{"formula": "gaseous Hf(OMe)4(SMe2)", "case": "name: (dimethyl sulfide)tetramethoxohafnium", "xc": "ωB97X-D3(BJ)", "max. bond angle O-Hf-S [degrees]": 177}